Computed values

Crystal & Space group & System & Method & Remark & Result \\
\hline
second intermediate in the aqueous cleavage of the Si-O bond of Si-OH at a corner of the cage Si4O6, whose other corners bear H (a cluster model of SiO2) by OH⁻ & - & 3 further explicit waters, etchant at 1 mol/L, associative path; at this point: adduct & B3LYP-D4/C-PCM & - & Si-O bond distance (bond to the leaving group) 2.241 angstrom \\
homogeneous gas reaction in which WHBr$_{4}$ and AlH$_{3}$ swap ligands to yield WH$_{2}$Br$_{3}$ and AlH$_{2}$Br & - & - & ωB97M-V//ωB97X-D3(BJ) & not checked against measurements; strong spin-orbit coupling is left out & ΔH$_{rxn}$ at 298 K -86.5 kJ mol⁻¹; Gibbs free energy of the products relative to the reactants at 100 °C and 1 bar -98.7 kJ mol⁻¹; Gibbs free energy of the products relative to the reactants at 200 °C and 1 bar -102.5 kJ mol⁻¹; Gibbs free energy of the products relative to the reactants at 300 °C and 1 bar -106.4 kJ mol⁻¹; Gibbs free energy of the products relative to the reactants at 400 °C and 1 bar -110.4 kJ mol⁻¹ \\
wurtzite GaN with P on 8.33% of the anion sites & - & stress-free, Ga48P4N44 cell, single domain & r²SCAN+rVV10 & not checked against measurements & stress-form piezoelectric constant (e33) 0.71 C/m²; stress-form piezoelectric constant (e31) -0.36 C/m²; stress-form piezoelectric constant (e15) -0.26 C/m²; e31,f -0.53 C/m² \\
Sb/Pt(100), single adatom at a close-packed step & - & - & transition-state theory on PBEsol with r²SCAN+rVV10's prefactor & the same calculation in r2SCAN+rVV10 missed its lab check on barriers; the prefactor is assumed, and may be tenfold off & rate constant k(25 °C) per path for descent of the step by the exchange mechanism 9.3e-13 s⁻¹; rate constant k(100 °C) per path for descent of the step by the exchange mechanism 7.6e-08 s⁻¹; rate constant k(250 °C) per path for descent of the step by the exchange mechanism 0.030 s⁻¹; rate constant k(400 °C) per path for descent of the step by the exchange mechanism 38 s⁻¹ \\
amorphous GeSe$_{2}$ network & - & reaction Se-Se + H2 → Se-H + H-Se of one molecule with one Se-Se bond, lowest identified by screening such bonds & rev-vdW-DF2 on r²SCAN+rVV10 geometries & the same calculation in r2SCAN+rVV10 missed its lab check on reaction energies; a learned potential made the glass & product-state energy with the free molecule plus empty glass as the zero of energy (negative = more stable) -0.10 eV \\
amorphous Al$_{2}$O$_{3}$ film on amorphous InGa$_{3}$Zn$_{2}$O$_{8}$ & - & O atom (bonded to 1 H at 0.98 Å, 1 Ga at 1.85 Å and 1 Zn at 2.00 Å; bonded to the added H; 1.6 Å into the amorphous InGa3Zn2O8 from the interface) at a Ga vacancy with added H (charge 0; 1.5 Å into the amorphous InGa3Zn2O8 from the interface) in a stack & HSE06 & one small model of the interface; includes a wider rearrangement of the stack; atoms move off their sites & ground-state intrinsic atomic orbital (IAO) charge on the oxygen atom -0.85 e \\
Cl-Si(111) surface with each top Si atom singly terminated & - & etch step (*Si)3SiCl + H2O(g) → (*Si)3Si(OH) + HCl(g) (H2O replacing Cl), cell area 1.15 nm² & r²SCAN+rVV10 & - & outward surface dipole change per cell from before to after the step, with any gas-phase product removed 0.06 e Å \\
amorphous phase of In-Ga-Zn-O with 1:4:1 cation stoichiometry & - & Ga atom (neighbours O at 1.87, 1.87, 1.91 and 2.01 Å; H at 1.80 Å; nearest metal In at 2.95 Å; 1.8 Å from the defect) at interstitial H (charge -1; as H on metal; nearest metals Ga at 1.8 Å, In at 1.9 Å, Ga at 2.8 Å, Ga at 3.0 Å and Zn at 3.2 Å) & r2SCAN & not checked against measurements; a learned potential made the glass; usually not the lowest form at this charge; without the cell's charged background, about 0.2 eV higher per unit of positive charge; with the core hole its sign may differ & initial-state Ga 1s core-level shift (CLS) from the mean Ga binding energy in the defect-free film 0.00 eV; initial-state contribution to the Ga 1s binding energy shift, referenced to the same atom with no defect present -0.24 eV \\
amorphous In-Ga-Zn oxide (In:Ga:Zn = 2:1:1) & - & O atom (neighbours Ga at 1.89 Å (which has 5 O), In at 2.14 Å (6 O), In at 2.18 Å (6 O), In at 2.48 Å (6 O)), defect-free, quenched sample 8, 1 eV broadening, energy scale calibrated to ZnO's measured peak & LAK with a full core hole on r²SCAN geometries & such values missed their lab check; a learned potential made the glass & oxygen K-edge photoabsorption onset (defined by σ reaching 0.25 Mb) 532.09 eV; O K-edge XAS intensity-weighted average energy (IWAE, 528–548 eV) 538.39 eV; X-ray absorption peak energy E$_{p}$ (O K edge, 1st of 3 peaks) 533.9 eV; O K-edge photoabsorption peak location (no. 2 of 3) 536.4 eV; energy position of peak 3 of 3 in the O K-edge absorption spectrum 539.1 eV \\
rearranged form of bare monoclinic HfO2(001), then modified (O replaced by 2 F: 2.8 per nm²) & - & recoil ejection of HfF from the surface, kick along the outward normal to the group HfF as a whole with ligands that it shared with its neighbours, which has 4 Hf-O, 1 Hf-F and 1 F-Hf bonds to the surface and whose Hf lies 1.21 Å below the highest atom, 1.06 nm² cell at 0 K & r2SCAN & - & mean hafnium-oxygen bond length to the surface before the kick 2.11 angstrom; r(Hf–F) of the bond to the substrate prior to the kick 2.13 angstrom; r(F–Hf) of the bond to the substrate prior to the kick 2.19 angstrom; Hf–F distance inside the group before the recoil kick 2.03 angstrom; total Bader charge of the group before recoil 1.91 e; net atomic charge from Bader analysis of the Hf atom about to be kicked 2.64 e \\
reaction Ni(tmeda)Cl$_{2}$* + AlI$_{2}$* → Ni(tmeda)Cl* + AlClI$_{2}$* on Al-terminated NiAl(100) & - & tmeda: tetramethylethylenediamine & optB88-vdW//rev-vdW-DF2 & the same calculation in rev-vdW-DF2 missed its lab check; an adsorbate has partly split; the barrier may be far too high, as the path may not begin at the reactant's lowest pose; only an estimate, as no saddle converged; further bonds break past the saddle & activation energy relative to the separately adsorbed reactants 1.14 eV \\
monoclinic gallium sesquioxide & - & S atom occupying an O lattice site paired with a Li atom occupying a Ga lattice site, charge +1, spin 1/2, on the Ga site with 4 O at a mean 1.84 Å and the O site with 3 Ga at a mean 1.91 Å, about C1 symmetry, nucleus: S with 1 O at 1.59 Å, 1 Ga at 2.38 Å and 1 Li at 2.47 Å, part of the defect and with the most spin & DD-PBE0 on HSE06 geometries & this charge is never the stable one & C$_{Q}$(³³S) 47.2 MHz; Voronoi spin population of the atom 0.666 electrons \\
MgO & Fm-3m & Li on Mg's site next to Sc on Mg's site, charge +1, spin 1/2, about Cs symmetry, nucleus: Sc with 6 O at 2.06 to 2.13 Å, part of the defect, 3.6 Å from the atom with the most spin & r²SCAN on HSE06 geometries & not checked against measurements; HSE06, which gave the structure, may spread the hole too far & nuclear quadrupole coupling constant of ⁴⁵Sc 2.94 MHz \\
amorphous phase of In-Ga-Zn-O with 3:1:1 cation stoichiometry & - & In atom (bonded to 5 O and 1 H; to 5 O without the defect; 2.11 Å from the defect) at interstitial H (charge -1; as H on metal; nearest metals Zn at 1.9 Å, In at 1.9 Å, In at 2.1 Å, In at 3.1 Å and In at 3.2 Å) & r2SCAN & such values missed their lab check, which had only other elements; a learned potential made the glass; usually not the lowest form at this charge; includes a lasting rearrangement of the glass & ¹¹⁵In C_Q -86 MHz; asymmetry parameter η of the electric field gradient tensor 0.75 \\
splitting of chemisorbed SiBrI$_{2}$ into adsorbed SiBrI and an iodine adatom on Si-terminated Mo$_{5}$Si$_{3}$(110) & - & - & RPBE//rev-vdW-DF2 & not checked against measurements & energy change of the surface reaction, each species adsorbed on its own -1.34 eV \\
homogeneous gas-phase protolytic reaction between Ti(NH$_{2}$)$_{2}$I$_{2}$ and NH$_{3}$ producing Ti(NH$_{2}$)$_{3}$I and HI & - & - & transition-state theory with Eckart tunneling on ωB97M-V//ωB97X-D3(BJ) & this method missed its lab check on rates & decadic logarithm of the reaction rate constant in cm³ per molecule per second at 100 °C in the high-pressure limit -20.7; decadic logarithm of the reaction rate constant in cm³ per molecule per second at 200 °C in the high-pressure limit -19.2; decadic logarithm of the reaction rate constant in cm³ per molecule per second at 300 °C in the high-pressure limit -18.2; decadic logarithm of the reaction rate constant in cm³ per molecule per second at 400 °C in the high-pressure limit -17.4 \\